{"compound": "otherwise unpassivated In₀.₂₅Ga₀.₇₅N(10-10) surface", "system": "reaction Mg(C5H5)2(g) + NH2* → NH(MgC5H5)* + C5H6(g) (exchange with a surface group; the two bonds swap partners) at a surface Ga atom, co-adsorbed H on an adjacent N, slab supercell with 1.39 nm² surface area per side", "method": "r2SCAN+rVV10", "remark": "crowded by its periodic images; one random arrangement of the alloy; the saddle covers only a later part of the step", "d(Mg–N) at the TS (bond formed) [Å]": 2.04, "d(C–H) at the TS (bond formed) [Å]": 1.17, "length of the shortest of 5 scissile Mg–C bonds in the TS geometry [Å]": 2.58, "TS bond length r(Mg–C), longest of 5 bonds broken in the reaction [Å]": 3.20, "d(N–H) at the TS (bond cleaved) [Å]": 1.88, "lower bound on the TS imaginary frequency [cm^-1]": 156}
{"compound": "otherwise unpassivated InN(10-10) surface", "system": "reaction Mg(C5H5)2(g) + NH2* → NH(MgC5H5)* + C5H6(g) (exchange with a surface group; the two bonds swap partners) at a surface In atom, co-adsorbed H on an adjacent N, slab supercell with 1.61 nm² surface area per side", "method": "r2SCAN+rVV10", "remark": "the saddle covers only a later part of the step; the surface rearranged as it relaxed", "d(Mg–N) at the TS (bond formed) [Å]": 2.08, "d(C–H) at the TS (bond formed) [Å]": 1.24, "length of the shortest of 5 scissile Mg–C bonds in the TS geometry [Å]": 2.46, "TS bond length r(Mg–C), longest of 5 bonds broken in the reaction [Å]": 3.39, "d(N–H) at the TS (bond cleaved) [Å]": 1.67, "lower bound on the TS imaginary frequency [cm^-1]": 388}